DFT results

## amorphous InGaZnO4 (a-InGaZnO4), O atom (bonded to 1 In, 1 Ga and 1 Zn; 3.85 Å from the defect) at an O vacancy holding two H (charge 0; as two H on metals; the missing O was bonded to 2 In and 1 Zn; nearest metals In at 2.0 Å, In at 2.4 Å, Zn at 3.2 Å, Ga at 3.3 Å and Ga at 3.6 Å)
r²SCAN results
remark: such values missed their lab check; a learned potential made the glass
oxygen-17 quadrupolar coupling C_Q: 4.87 MHz
EFG asymmetry parameter η: 0.75